DFT results

Within RPBE//rev-vdW-DF2, SiN* on Mo(321) (remark: the same calculation in rev-vdW-DF2 missed its lab check) is found to have a formation energy taking NH3(g), SiH4(g) and H2(g) as reference states of -1.42 eV.
Within optB88-vdW//rev-vdW-DF2, CH3C(CH)CC(CH2)CH3* on Ru(10-11) (remark: the same calculation in rev-vdW-DF2 missed its lab check) is found to have an energy of formation from CH4(g) and H2(g) of 4.36 eV.
interstitial oxygen in amorphous InGaZnO4 quenched at 3 K/ps (site with a peroxide configuration at q = 0, O–Ga = 2.02 Å and O–In = 2.22 Å on one O, O–In = 2.16 and 2.24 Å on the other, EF at the CBM, referenced to ½O2) was studied in HISS (remark: a learned potential made the glass; not checked against measurements, and a related check on crystals missed; a single hole may be bound too weakly; one site in one model), where its energy required to form the defect in charge state -1 equals 0.09 eV.